Simulation summary

Formula	Symmetry	System	Method	Remark	Result
α-cristobalite SiO₂(101) slab bearing 4.9 single silanols (≡Si-OH) per square nanometer of surface	-	band of the antisymmetric deformation of CH3 bonded to C (4 modes per cell) at the reacting site after the step O-HfCl3* + iPrOH → O-HfCl2(OiPr)* + HCl (earlier: HfCl4 binds at O-H and loses Cl as HCl), supercell cross-section 1.6 nm²	rev-vdW-DF2	not checked against measurements; the product may have lower forms	integrated IR absorption intensity per cell, polarised along the surface normal 7.4 km/mol
bare RuAl(110) surface	-	ordered monolayer of the phosphonic acid C10H6F17O3P (R-PO(OH)2 → RPO3H* + ½ H2, R = 1H,1H,2H,2H-perfluorodecyl), packing density 2.66 molecules/nm², 1 per supercell	rev-vdW-DF2	r2SCAN+rVV10's magnetism here may be an artefact	gauche defect count of the molecular tails 0 per cell; average number of bonds anchoring the adsorbate to the surface 2 per molecule; average length of the bonds between the molecule's oxygen and surface aluminum 1.91 angstrom
gadolinium-doped tetragonal Hf₀.₅Zr₀.₅O₂ (space group P42/nmc) with Gd on 12.5% of its cation sites and compensating vacancies on 3.12% of its O sites	-	polar-phase (111) in-plane lattice, ε_∥ = +2%, this phase in its lowest-energy epitaxial orientation, single quasirandom Hf₁₄Zr₁₄Gd₄O₆₂ supercell	HSE06 on r²SCAN+rVV10 geometries	the same calculation in r2SCAN+rVV10 missed its lab check; the polar phase is strongly distorted; the tetragonal cell is distorted, and is tetragonal only on average	energy relative to the polar orthorhombic Pca2_1 film -18.1 meV per formula unit
ordered Hf₀.₅Zr₀.₅O₂	Cmmm, #65	point defect Re_Zr	HSE06 hybrid DFT	-	zero-phonon line energy E_ZPL for capture of an electron by the defect with charge +1 2.86 eV; reorganization energy for electron capture by the q = +1 defect 1.09 eV; ⟨ħω⟩ (e⁻ capture, initial q = +1) 86 meV; lower bound on the electron–phonon coupling strength (Huang–Rhys S) for electron capture at defect charge +1 12.7; classical electron capture barrier for charge state +1 0.72 eV; luminescence band maximum for radiative capture of an electron by the defect with charge +1 1.77 eV